Computed values

formula  symmetry  theory  result
Al4CuTi  I4/mmm, tetragonal  PET-MAD-S 1.6 (machine-learned potential)  formation energy from the elements 0.0 eV atom⁻¹
CaSiN2 (calcium silicon nitride)  I-42d, tetragonal  r2SCAN  mass density 3.322 g cm⁻³; average nearest-neighbor distance 1.922 Å; lattice constant a 5.240 Å; lattice constant c 7.004 Å; avg. NN distance at the Ca site (4 neighbors) 2.436 Å
Pd2Ti2GeSi  R3m, rhombohedral  PBEsol  mean atomic volume 17 Å³ per atom
τ-manganese aluminum  P4/mmm, tetragonal  HSE03  magnetic moment 1.8 μ_B/atom